Simulation summary

Calculations on MnIr3 (Pm-3m) with r2SCAN yield an ε″ (interband, 3 eV) of 22 and an ε″ (interband, 5 eV) of 7.4.

Calculations on V3WCr2 (P4/mmm) with r2SCAN yield a K0 of 161 GPa.

Calculations on C10H3Cl6NO (P21) with r²SCAN+rVV10 yield an average net Bader charge per C atom of 0.28 e, an average net Bader charge per H atom of 0.28 e, an average net Bader charge per O atom of -1.18 e, an average net Bader charge per N atom of -1.34 e and an average net Bader charge per Cl atom of -0.19 e.

With r²SCAN shifted to the HSE06 gap, we obtain for CeAgF5 (C2/c) a refractive index extrapolated to infinite wavelength of 1.70, a high-frequency dielectric constant ε∞ of 2.90, a 589 nm refractive index of 1.85, a long-wavelength birefringence of 0.333, a birefringence at 589 nm of 0.535 and a direct absorption edge (α = 1 μm⁻¹) of 2.61 eV.

Calculations on Ba2Zn6Si3 (P-62m) with r2SCAN yield a theoretical Eg of 0.00 eV.

With HSE06, we obtain for K2TlTeS (P21/m) a theoretical SOC-corrected band gap of 0.00 eV.

Calculations on RbLiPtCl6 (P312) with r²SCAN+rVV10 yield a principal component of the electric field gradient at the rubidium site of -4.15 ×10²¹ V/m², a ηQ(Rb) of 0.00, a modulus of the rubidium nuclear quadrupole coupling e²Qq/h of 13.4 MHz, a highest Rb NQR frequency of 6.70 MHz, a principal component of the electric field gradient at the lithium site of 0.026 ×10²¹ V/m² and a ηQ(Li) of 0.00.

With r2SCAN, we obtain for CaNiZn (C2/m) a reflectance at 450 nm of 52 %, a reflectance at 550 nm of 52 %, a reflectance at 633 nm of 55 % and a reflectance at 650 nm of 56 %.